AM05 run on PdPtSi4 in #43 (remark: doubtful: it includes the strain energy of another functional's geometry) finished: excess enthalpy over a mechanical mixture of Pnnm PtSi2 and Pnnm PdSi2 = -0.917 meV per atom